Computed values

- (331)-oriented cubic Co2InSn surface (Fm-3m): DFT (r2SCAN) vacuum work function 4.42 eV
- tetragonal In2BiSe (P4/mmm): r2SCAN+rVV10 modulus of elasticity in shear 27 GPa, Young's modulus E 71 GPa
- rhombohedral LaAgO2 (R-3m): hybrid DFT (HSE06) average volume per atom 19.4 Å^3/atom
- Ca3LaMn2O8 (Amm2), (100) surface: DFT (r2SCAN) specific surface energy 1.05 J m-2
- tetragonal Pt2Si, dilute Rh impurity: DFT (r2SCAN) E_sol(Rh_Pt) -1.27 eV, enthalpy of solution of Rh substituting for Pt at the solubility limit -0.06 eV, relaxation volume of Rh on the Pt site -1.9 Å3, binding energy E_bind of the Rh–vacancy pair (Rh on the Pt sublattice) -0.14 eV
- tetragonal Ag2CdSiS4 (I-42m), iron substitutional on silver (Fe_{Ag}): the study of a defect (r2SCAN, against HSE06's band edges) defect formation energy E_f (EF at midgap, most favorable chemical potentials) 0.72 eV
- orthorhombic ScC (Pnma), dilute As impurity: DFT (r2SCAN) E_sol(As_C) 0.23 eV, enthalpy of solution of As substituting for C at the solubility limit 2.66 eV, relaxation volume of As on the C site 14.3 Å3
- BaThO3 (Pnma): DFT (r2SCAN) mass density 7.58 g/cm3, signed distance to the hull of all other phases (positive above) 10 meV per atom, cohesive energy 6.93 eV/atom [observed: BaThO3 (perovskite type): density = 7.68 g/cm³ (X-ray cell volume)]
- orthorhombic ZnSnAsP (I2_12_12_1), nitrogen at an interstitial site (N_{i}): the study of a defect (r2SCAN, against HSE06's band edges) defect formation energy E_f (EF at midgap, most favorable chemical potentials) 3.35 eV, midgap interstitial formation energy E_form relative to the elemental phase 2.32 eV
- (011)-oriented orthorhombic La3Au9In2 surface (Immm): DFT (r2SCAN) vacuum work function 4.03 eV
- tetragonal Mg2Ag5Al (P4/mmm), neutral magnesium monovacancy (V_{Mg}): DFT (r2SCAN) change in net magnetic moment per vacancy 0.00 μ_B
- hexagonal Cu6AuGe (P-6m2): DFT (r2SCAN) modulus of elasticity in shear 45 GPa, Young's modulus E 123 GPa
- Hg3ZnS4 (I-42m): r2SCAN+rVV10 mass density 6.93 g/cm3, signed distance to the hull of all other phases (positive above) 37 meV per atom, cohesive energy 2.41 eV/atom
- (110)-oriented tetragonal Pr2Pd2Ag surface (P4/mbm): DFT (r2SCAN) specific surface energy 1.13 J m-2
- (111)-oriented cubic MoZn3 surface (Pm-3m): DFT (r2SCAN) vacuum work function 4.56 eV
- monoclinic TiVO4 (C2/m): DFT (r2SCAN) (remark: the magnetic order is undecided) largest local moment 0.77 μ_B, saturation magnetic polarisation Js 0.19 T, energy advantage of parallel spin alignment over the best alternative arrangement 1 meV per magnetic atom
- RbCuTe2 (P21/c), (10-2) surface: r2SCAN+rVV10 specific surface energy 0.31 J m-2
- Ho4Zr3O12 (P-1): r2SCAN+rVV10 average volume per atom 12.9 Å^3/atom
- orthorhombic KZr2Te6 (Amm2): r2SCAN+rVV10 E_form -0.97 eV/atom
- Ca5Si2N6 (C2/m): hybrid DFT (HSE06) computed Eg^dir 3.76 eV
- (100)-oriented tetragonal MgCdSe2 surface (P-4m2): r2SCAN+rVV10 specific surface energy 0.56 J m-2
- (112)-oriented orthorhombic Er2Au surface (Pnma): DFT (r2SCAN) vacuum work function 3.50 eV
- hR24-WB3 (R-3m), dilute Ge impurity: DFT (r2SCAN) E_sol(Ge_B) 4.16 eV, enthalpy of solution of Ge substituting for B at the solubility limit 4.16 eV, relaxation volume of Ge on the B site 11.0 Å3, binding energy E_bind of the Ge–vacancy pair (Ge on the B sublattice) 2.77 eV
- CaRh2O4 (Pnma): r2SCAN+rVV10 bulk elastic modulus 210 GPa
- triclinic Pd15VSe32 (P-1): DFT (r2SCAN) net magnetic moment μ 0.00 μB per atom
- cubic Bi12SnO20 (I23), chromium substitutional on bismuth (Cr_{Bi}): r2SCAN, against HSE06's band edges donor depth below Ec 1.66 eV, acceptor level above the VBM 2.81 eV, distance of the deepest charge transition level from the closer band edge 1.66 eV, defect-related photoluminescence (PL) peak energy 0.69 eV, defect capture barrier Eb (classical) 0.10 eV
- BaSiN2 (Cmce), (001) surface: band alignment in G0W0 (on r2SCAN's bands) IP (G0W0) 4.58 eV, electron affinity from one-shot GW -0.04 eV
- orthorhombic CaMg3O4 (Cmmm): DFT (r2SCAN) computed band gap 4.97 eV
- O3-type NaCrO2, neutral oxygen monovacancy (V_{O}), μ_O at the O-rich limit: r2SCAN+U energy of formation 5.80 eV
- (10-13)-oriented trigonal Fe2Co3Al surface (P-3m1): DFT (r2SCAN) vacuum work function 4.57 eV
- Y2CoGa8 (P4/mmm), (001) surface: RPBE ΔE_ads of undissociated N2 at the RPBE level -0.21 eV
- tetragonal BaCu8Si4 (I4/mcm): DFT (r2SCAN) E_form -0.23 eV/atom